PdRuGeSi (#4) by r2SCAN+rVV10 -> average DOS within approximately ±0.2 eV of the Fermi level 0.130 states/eV per atom
Si₂VMo₂N₅ (#160), -1.5% uniaxial strain along [0001] by DFT-LDA -> average DOS within approximately ±0.2 eV of the Fermi level 0.484 states/eV per atom
LiCd₂Ge (#216), at 1.5 GPa by r2SCAN+D3(BJ) -> average DOS within approximately ±0.2 eV of the Fermi level 0.341 states/eV per atom, average electron speed at the Fermi level 10.09 10⁵ m/s
In₂NAs (#160), +1.5% biaxial strain in the (11-20) plane by optB88-vdW -> average DOS within approximately ±0.2 eV of the Fermi level 0.214 states/eV per atom
Mg3Ag2P2S (P4/mmm) by r2SCAN meta-GGA -> average DOS within approximately ±0.2 eV of the Fermi level 0.341 states/eV per atom
PbSi4Ge5 (I-4m2), -1% biaxial strain in the (001) plane by DFT (PBE) -> average DOS within approximately ±0.2 eV of the Fermi level 0.086 states/eV per atom, energy difference ΔE with respect to the unstrained lattice 1.834 meV per atom, mean in-plane stress (negative in compression) -1.212 GPa
antiperovskite InLu₃N (#221) by DFT (PBE) -> average DOS within approximately ±0.2 eV of the Fermi level 0.394 states/eV per atom
ZnSn₄O₅ (#166) by DFT (PBEsol) -> average DOS within approximately ±0.2 eV of the Fermi level 0.081 states/eV per atom
CsCl-type osmium monosilicide, +3% shear strain between [110] and [001] by r2SCAN meta-GGA (remark: doubtful) -> average DOS within approximately ±0.2 eV of the Fermi level 0.133 states/eV per atom
V₂Se₅ (#139), at 6 GPa by r2SCAN meta-GGA -> average DOS within approximately ±0.2 eV of the Fermi level 0.611 states/eV per atom
NiPtAu2 (P-6m2) by r2SCAN meta-GGA -> average DOS within approximately ±0.2 eV of the Fermi level 0.707 states/eV per atom, average electron speed at the Fermi level 5.028 10⁵ m/s, spin polarization near EF -50.70 %, maximum site-projected spin moment 0.843 Bohr magnetons
ditantalum silicide (Ta₂Si) (#140), +3% biaxial strain in the (100) plane, other dimensions held by DFT (PBEsol) -> average DOS within approximately ±0.2 eV of the Fermi level 0.569 states/eV per atom, energy difference ΔE with respect to the unstrained lattice 41.70 meV per atom, mean in-plane stress (negative in compression) 13.23 GPa
TiZr₂SSe₅ (#8), at 4 GPa by r2SCAN meta-GGA (remark: doubtful) -> average DOS within approximately ±0.2 eV of the Fermi level 0.076 states/eV per atom
FeSi-type AlPt, at 6 GPa by DFT (PBE) (remark: doubtful) -> average DOS within approximately ±0.2 eV of the Fermi level 0.160 states/eV per atom
WTaN₂ (#25), +1.5% biaxial strain in the (100) plane by DFT-LDA -> average DOS within approximately ±0.2 eV of the Fermi level 0.412 states/eV per atom, average electron speed at the Fermi level 4.831 10⁵ m/s
MnFe2Ni3 (P2/m), +1% biaxial strain in the (001) plane by DFT (PBE) -> average DOS within approximately ±0.2 eV of the Fermi level 0.707 states/eV per atom, spin polarization near EF -35.94 %, maximum site-projected spin moment 3.302 Bohr magnetons, energy difference ΔE with respect to the unstrained lattice 2.404 meV per atom, mean in-plane stress (negative in compression) 3.360 GPa